Calculated properties

| compound | space group | system | method | remark | result |
|---|---|---|---|---|---|
| SiH3Cl adsorbate on the silicon-terminated (112) face of tetragonal-phase MoSi2 | - | - | rev-vdW-DF2 | - | d_Si–H of the adsorbed species 1.49 angstrom; d_Si–Cl of the adsorbed species 2.09 angstrom |
| monoclinic HfO2 | P21/c | N on O's site next to interstitial H, charge -1, spin 1/2, on the O site with 3 Hf at a mean 2.08 Å, about C1 symmetry | r2SCAN on HSE06 geometries | this charge is never the stable one | total spin population on the H atoms 0.01 electrons; total spin population on the Hf atoms 0.65 electrons; total spin population on the N atoms 0.01 electrons; total spin population on the O atoms 0.34 electrons |
| strontium-doped o-HfO2 (Pbcn), dopant content 3.12% of cation sites, compensating oxygen-vacancy content 1.56% of oxygen sites | - | clamped to the polar phase's (001) plane at -2% biaxial strain, in its own lowest orientation, one quasi-random Hf31SrO63 cell | HSE06 on r2SCAN+rVV10 geometries | not checked against measurements | ΔE relative to the polar Pca2_1 film -20.7 meV per formula unit |
| N on O's site in amorphous In-Zn oxide (In:Zn = 2:1) | - | at an O site originally bonded to Zn at 2.09 Å, In at 2.15 Å, In at 2.17 Å, In at 2.21 Å | HSE06 | a learned potential made the glass; not checked against measurements, and a related check on crystals missed; the RPA puts such levels lower in energy; one site in one model | (1+/1−) charge transition level below the CBM 0.20 eV |
| amorphous InGaZnO4 | - | O atom (bonded to 1 In, 1 Ga and 1 Zn; 2.77 Å from the defect) at an O vacancy holding one H (charge +1; as H on metal; the missing O was bonded to 1 In, 1 Ga and 1 Zn; nearest metals Ga at 2.0 Å, Zn at 2.0 Å, In at 2.5 Å, Zn at 3.2 Å and In at 3.4 Å) | r²SCAN | such values missed their lab check; a learned potential made the glass | C_Q(¹⁷O) 4.12 MHz; quadrupolar asymmetry parameter η_Q 0.48 |
| C | Fd-3m | Al on C's site, charge +1, 2 unpaired electrons | HSE06 | rough, as its spin state depends on the k-points | d(Al–C) to the closest C atom 1.75 angstrom; bond-stretching force constant k between Al and its nearest C neighbor 30.7 eV/Å²; d(Al–C) for the 2nd–4th nearest C atoms 1.81 angstrom; bond-stretching force constant between aluminum and each of its 2nd to 4th closest carbon atoms 19.7 eV/Å² |
| reaction of the HF2⁻ anion with In(OH)F(H2O)–OIn(OH)2(H2O) (model compound for In2O3) that cleaves the In–O linkage in water | - | 3 further explicit waters, etchant at 1 mol/L, a path on which the metal first binds the new group | r2SCAN-D4/SMD//B3LYP-D4 | this method missed its lab check; in ωB97M-V/SMD it lies below a neighboring minimum, so is no barrier from that side; includes the metal's uptake of water; the metal may hold too few waters; forms with a further bridge, which can be much lower, were left out | ΔG(isolated reactants → transition state 2) for cleavage of the In–O bond at 25 °C -62.8 kJ/mol |
| anatase titanium dioxide | I41/amd, tetragonal | K in an interstitial position | r²SCAN | - | Q_Bader(K), q = +1 0.73 e |
| gaseous AsH2(SMe) | - | name: (methanethiolato)arsine | ωB97M-V//ωB97X-D3(BJ) | - | cation relaxation energy (E_relaxed − E_neutral geometry) -0.37 eV |
| conversion of adsorbed CH3C and adsorbed oxygen into adsorbed CH2C and adsorbed OH on Rh(211) | - | - | RPBE//rev-vdW-DF2 | - | activation energy relative to the separately adsorbed reactants 1.10 eV |
| 3C-silicon carbide | - | substitutional La on the Si site, neutral, 1 unpaired electron, 1e20 defects/cm³ | HSE06 (partly with r2SCAN force constants) + T-matrix and Boltzmann transport | the same calculation in r2SCAN missed its lab check; leaves out scattering by the defect's spin or reorientation; from a small supercell, whose images affect the defect strongly | avg. phonon-defect relaxation rate 1/τ_def (f = 2 THz) 22 ns⁻¹; avg. phonon-defect relaxation rate 1/τ_def (f = 3 THz) 140 ns⁻¹; avg. phonon-defect relaxation rate 1/τ_def (f = 4 THz) 150 ns⁻¹; avg. phonon-defect relaxation rate 1/τ_def (f = 6 THz) 67 ns⁻¹; avg. phonon-defect relaxation rate 1/τ_def (f = 8 THz) 110 ns⁻¹; avg. phonon-defect relaxation rate 1/τ_def (f = 12 THz) 90 ns⁻¹ |
| the first transition state in the aqueous cleavage of the Si-O bond of Si(OH)3-OGe(OH)3 (a cluster model of SiGe's oxide) by F⁻ | - | 3 further explicit waters, etchant at 1 mol/L, associative path; at this point: Si-F forms | B3LYP-D4/C-PCM | - | Si(central)–O(leaving) bond length 1.647 angstrom; magnitude of the imaginary wavenumber 180 1/cm; Si-F distance (forming bond) 2.160 angstrom; angle between the forming bond and the leaving-group bond 85 deg |
| tetragonal P4mm PbTiO3(001) ferroelectric capacitor with Pt(001) electrodes under short-circuit boundary conditions | - | 13 cation planes thick, ending in TiO2, fcc Pt strained to fit the film, abrupt single-domain model, at the interface that the polarization points away from | r2SCAN+rVV10 | not checked against measurements | number of contacts per unit area between film O and electrode Pt atoms 13.3 per nm²; length of the shortest contact between oxygen in the film and platinum in the electrode 2.08 angstrom; mean separation of film O and electrode Pt atoms in contact across the interface 2.08 angstrom; number of contacts per unit area between film Ti and electrode Pt atoms 26.6 per nm²; length of the shortest contact between titanium in the film and platinum in the electrode 3.04 angstrom; mean separation of film Ti and electrode Pt atoms in contact across the interface 3.04 angstrom |
| (3-aminopropyl)triethoxysilane adsorbed on bare Cu(111) | - | coverage 0.67 per nm², intact | vdW-DF2 | - | d_min(N_ads-Cu_surf) 2.23 angstrom |
| SiO2 on the polar faces of 4H-SiC | - | mean line of the regular Si atoms inside the amorphous SiO2 in a stack | PBEsol on HSE06 geometries | one small model of the interface; the frozen core made Si's shifts 12% too large in test molecules | σ(ΔE_B) over atoms for Si 2p (initial state) 0.21 eV |
| amorphous indium gallium zinc oxide with an atomic ratio of In:Ga:Zn = 1:1:4 | - | In atom (bonded to 6 O at 2.12 to 2.33 Å), defect-free, quenched sample 2 | r²SCAN | such values missed their lab check, which had only other elements; a learned potential made the glass | ¹¹⁵In quadrupolar coupling constant C_Q -148 MHz; quadrupolar asymmetry parameter η_Q 0.53 |
| aqueous-phase Ge–H scission of GeH3-H by HF | - | 3 further explicit waters, etchant at 1 mol/L, direct path with no adduct | ωB97M-V/SMD//B3LYP-D4 | this method missed its lab check | electronic energy of the reactant complex relative to the isolated reactants -13.1 kJ/mol; electronic energy of the transition state relative to the separated reactants (Ge-F forms, Ge-H breaks and 4 H transfers) 103.3 kJ/mol; electronic energy of the product complex relative to the isolated reactants -8.0 kJ/mol |
| reaction Ti(CH3)Cp2* → Ti(CH3)(Cp)* + (Cp)* on Si-terminated C54-TiSi2(111) | - | - | rev-vdW-DF2 | this method puts whole depositions too far uphill; the surface itself rearranges | reaction energy with each species adsorbed separately 0.16 eV |
| As in place of one Co atom in the top plane of the ferromagnetic Co(0001) surface | - | - | r2SCAN+rVV10 on rescaled rev-vdW-DF2 geometries | the same calculation in rev-vdW-DF2 missed its lab check on pure metals | substitution energy ΔE_sub (As source: AsH3 gas minus 3/2 H2, Co sink: bulk ferromagnetic Co) -2.16 eV; segregation energy E_seg with respect to the same type of site at a depth of 4.0 Å (negative if this site is favoured) -1.63 eV |
| wurtzite Zn0.67Mg0.33O with cerium substituted on 2.08% of cation sites and a compensating cation-vacancy concentration of 2.08% of cation sites | - | stress-free, one quasi-random Zn30Mg16CeO48 cell | r2SCAN+rVV10 | not checked against measurements | square of the thickness-mode electromechanical coupling factor k_t 14.1 % |
| amorphous In-Zn mixed oxide with a molar In-to-Zn ratio of 1:3 | - | Zn atom (with a share of the trapped electrons; neighbours O at 1.98, 2.01 and 2.01 Å; nearest metal Zn at 2.45 Å; 2.57 Å from the defect) at interstitial H (charge -1; as a hydroxyl; nearest metals Zn at 2.3 Å, Zn at 2.5 Å, Zn at 2.6 Å, In at 2.7 Å and Zn at 3.0 Å) | r²SCAN | such values missed their lab check; a learned potential made the glass; it may ionize in a larger cell; metals trap two of the electrons, and in HSE06 such forms are almost never as stable as charge +1 | ⁶⁷Zn quadrupole coupling C_Q (eQV_zz/h) -11.7 MHz; quadrupolar asymmetry parameter η_Q 0.49 |
| the gas-phase dissociation Ge(SiMe3)Cl3 → GeCl3 + SiMe3 | - | - | ωB97M-V//ωB97X-D3(BJ) | not checked against measurements | 0 K bond dissociation energy 3.45 eV |
| In3AlAs4 | P-43m, cubic | substitutional Zr on the Al site, an ordered alloy, in the growth that favours it most, with chemical potentials relative to the elements of -2 eV for Zr and -0.49 eV for Al | r2SCAN+rVV10 with HSE06 band edges + a hydrogenic model with r2SCAN's band mass | not checked against measurements | defect formation energy of the 0 charge state for E_F at the valence band edge 2.00 eV |
| reactant complex of the gas-phase ligand exchange Ni(CH2CHCH2)Cp + Al(CH3)3 → Ni(CH2CHCH2)(CH3) + Al(CH3)2Cp | - | singlet | PBE0-D3(BJ)//ωB97X-D3(BJ) | not checked against measurements | H − H(separated reactants) at 298 K -26.6 kJ/mol |
| RuAl | Pm-3m | in uniaxial strain normal to (110), lateral lattice held | r²SCAN | run without spin, though a magnetic state lies lower at the highest stress; past the first instability in r2SCAN | in-plane normal stress along [001] at maximum stress (tension positive) 15.3 GPa; in-plane normal stress perpendicular to [001] at maximum stress (tension positive) 15.6 GPa; d_min(Ru–Al) at peak stress (neighbor pairs of the unstrained lattice) 2.58 angstrom; length of the longest original Ru–Al bond at the stress maximum 3.01 angstrom; minimum Ru–Ru distance at maximum stress among atoms that are neighbors in the unstrained crystal 2.98 angstrom; d_max(Ru–Ru) at peak stress over the neighbour pairs of the undeformed lattice 3.36 angstrom |
| gaseous NiClBr | - | name: bromochloronickel | binary-encounter-Bethe (BEB) theory on Hartree-Fock orbitals with an ωB97M-V threshold | not checked against measurements; Hartree-Fock's electronic state may differ from DFT's | total electron-impact ionization cross section at 100 eV 9.41 Å²; total electron-impact ionization cross section at 200 eV 7.49 Å²; total electron-impact ionization cross section at 500 eV 4.52 Å²; total electron-impact ionization cross section at 1000 eV 2.80 Å² |
| the gas-phase dissociation TiCpH3 → TiH3 + Cp | - | - | r2SCAN-D4//ωB97X-D3(BJ) | not checked against measurements | 0 K bond dissociation energy 3.97 eV |
| a regular O atom near the interface of amorphous SiO2 on amorphous InGaZnO4 | - | 3.3 Å into the amorphous InGaZnO4 from interface 1, total charge +1, reaction: O-H → H on another O, sought towards the channel's middle | r2SCAN + harmonic transition-state theory | one path at one site in one model; only H's modes are counted; no tunnelling; not checked against measurements | ratio of forward rate constants for H and D, k_f(H)/k_f(D), at 125 °C 3.9; ratio of forward rate constants for H and D, k_f(H)/k_f(D), at 400 °C 2.4 |
| polar o-ZrO2 co-doped on the cation sublattice with Y (12.5%) and Nb (12.5%) | - | stress-free, one quasi-random Zr24Y4Nb4O64 cell, single domain, axis 1 the long one and 3 along the polarization as counted from fluorite | r2SCAN+rVV10 | not checked against measurements | second-order elastic constant C11 321 GPa; second-order elastic constant C22 361 GPa; second-order elastic constant C33 346 GPa; second-order elastic constant C23 115 GPa; second-order elastic constant C13 90 GPa; second-order elastic constant C12 122 GPa |
| lone tungsten atom on a free-standing one-layer 1H-MoSe2 membrane with one missing Se atom in the top face | - | - | HSE06+rVV10 on r2SCAN+rVV10 geometries | the same calculation in r2SCAN+rVV10 missed its lab check | saddle-point energy for permeation relative to the free atom -1.37 eV; ΔE_TS for passing through the sheet (ref. adatom on pristine sheet) 0.19 eV |
| bixbyite In2O3 | Ia-3 | Mn on In's site, charge +1, spin 3/2, on the In site with 6 O at a mean 2.18 Å, about S6 symmetry, nucleus: Mn with 6 O at 1.96 Å, part of the defect and with the most spin | r2SCAN on HSE06 geometries | not checked against measurements | ⁵⁵Mn quadrupole coupling constant C_Q 12.1 MHz |
| amorphous In-Ga mixed oxide with a molar In-to-Ga ratio of 3:1 | - | Ga atom (bonded to 5 O; 3.11 Å from the defect) at an O vacancy holding one H (charge +1; as H on metal; the missing O was bonded to 3 In and 1 Ga; nearest metals Ga at 1.7 Å, In at 2.2 Å, In at 2.5 Å, Ga at 3.3 Å and In at 3.4 Å) | r²SCAN | not checked against measurements; a learned potential made the glass; without the cell's charged background, about 0.2 eV higher per unit of positive charge; with the core hole its sign may differ | initial-state chemical shift of the Ga 1s binding energy from its mean in the defect-free film 0.19 eV; initial-state Ga 1s core-level binding energy shift relative to the same atom in the defect-free structure -0.01 eV |